We ran r2SCAN-D4//ωB97X-D3(BJ) on the product complex of the vapor-phase ligand redistribution WO2Cl2 + GeH4 → WH(O)2Cl + GeH3Cl (singlet) (remark: not checked against measurements) and found that its relative enthalpy at 298 K (vs. separated reactants) is 50.5 kJ/mol.
We ran r2SCAN-D4//ωB97X-D3(BJ) on the reactant adduct in the vapor-phase protolysis step Hf(CH3O)2(NH2)2 + NH3 → Hf(CH3O)(NH2)3 + CH3OH (singlet) (remark: not checked against measurements) and found that its relative enthalpy at 298 K (vs. separated reactants) is -59.3 kJ/mol.
We ran PBE0-D3(BJ)//ωB97X-D3(BJ) on an intermediate of the gas-phase protolysis Ru(dmpd)2 + HI → Ru(dmpd)I + Hdmpd (singlet, whose only reacting bonds are the old Ru-C and the new H-C; Hdmpd: 2,4-dimethyl-1,3-pentadiene, dmpd: 2,4-dimethylpentadienyl) (remark: not checked against measurements) and found that its relative enthalpy at 298 K (vs. separated reactants) is -9.4 kJ/mol.
When the reactant complex of the gas-phase ligand exchange PtH2(CH3)Cp + BH3 → PtH3Cp + BH2CH3 (singlet) is calculated with ωB97M-V//ωB97X-D3(BJ) (remark: not checked against measurements), the relative enthalpy at 298 K (vs. separated reactants) is -34.9 kJ/mol.
When an intermediate of the gas-phase protolysis Pt(CH3)2CpI + HI → Pt(CH3)CpI2 + CH4 (singlet, whose only reacting bonds are the old Pt-C and the new H-C) is calculated with PW6B95-D3(BJ)//ωB97X-D3(BJ) (remark: not checked against measurements), the relative enthalpy at 298 K (vs. separated reactants) is 94.7 kJ/mol.
When the product complex of the gas-phase ligand exchange TaH2(CH3)Cl2 + AlH3 → TaH3Cl2 + AlH2(CH3) (singlet) is calculated with PW6B95-D3(BJ)//ωB97X-D3(BJ) (remark: not checked against measurements), the relative enthalpy at 298 K (vs. separated reactants) is -165.5 kJ/mol.
When an intermediate of the gas-phase ligand exchange Al(CH3)2Cl + Al(N(CH3)2)3 → Al(N(CH3)2)(CH3)Cl + Al(N(CH3)2)2(CH3) (singlet, with both the old and the new bonds) is calculated with ωB97M-V//ωB97X-D3(BJ) (remark: not checked against measurements), the relative enthalpy at 298 K (vs. separated reactants) is -148.4 kJ/mol.
We ran PW6B95-D3(BJ)//ωB97X-D3(BJ) on the entrance complex for the Ga(CH3CH)(C2H5)2 + CH4 abstraction channel of the gas-phase Ga(C2H5)3 + CH3 reaction (doublet) (remark: not checked against measurements) and found that its relative enthalpy at 298 K (vs. separated reactants) is -22.4 kJ/mol.